When Sb on the Al site in sapphire (aluminum oxide) (charge -1, spin 1/2, about C3 symmetry, nucleus: Al with 6 O at 1.90 to 1.94 Å, 3.13 Å from the atom with the most spin) is calculated with PBEsol on HSE06 geometries, the e²qQ/h of ²⁷Al is 1.83 MHz and the Voronoi atomic spin population ρ is 0.000 electrons.
We ran DD-PBE0 on HSE06 geometries on a N interstitial next to a H interstitial defect in AlN (aluminum nitride) (charge -1, spin 1/2, about Cs symmetry, nucleus: Al with 5 N at 1.92 to 1.99 Å, 1.94 Å from the atom with the most spin, mean of 2 alike) (remark: this charge is never the stable one) and found that its e²qQ/h of ²⁷Al is 4.07 MHz and its Voronoi atomic spin population ρ is 0.003 electrons.